When amorphous Ta₃N₅ with one added Na atom (charge state q = +1, arithmetic mean over cells) is calculated with r2SCAN (remark: not checked against measurements; a learned potential made the glass), the effective migration barrier over 10 Å, measured from the lowest site is 3.89 eV.
When the reaction Ga (adatom) + In (top layer) → Ga (top layer) + In (adatom) (incorporation of an adatom) on clean (101̄0)-oriented InN surface (in-plane supercell area 1.61 nm²) is calculated with RPBE//r²SCAN+rVV10 (remark: not checked against measurements), the incorporation energy (negative if favourable) is -1.27 eV.
When the reaction Si2H6(g) + H* → Si2H5* + H2(g) (exchange with a surface group; the molecule's Si atom gives one of its own H atoms to the leaving group, and takes the surface's) at a surface Si atom on hydrogen-covered silicon (001) 2×1 surface (in-plane supercell area 2.36 nm²) is calculated with transition-state theory on HSE06-D3(BJ)//r²SCAN+rVV10 (remark: not checked against measurements), the lg(k/s⁻¹), adsorbed state → TS, at 800 °C is 3.7 and the lg(k/s⁻¹), adsorbed state → TS, at 1000 °C is 5.4.
We ran PBEsol ΔSCF on r²SCAN+rVV10 geometries on a C atom (bonded to 2 H, N and C; C-N 1.48 Å, C-C 1.54 Å) of intact adsorbed trimethyl(pyrrolidino)silane on O-precovered Ru(0001) (0.25 ML, hcp sites, 2×2) (0.99 nm⁻² coverage) (remark: its lab check passed, but had no case like this; the hole is probably overscreened in this small cell) and found that its carbon 1s electron binding energy below the Fermi level after calibration against a single experimental peak is 285.44 eV.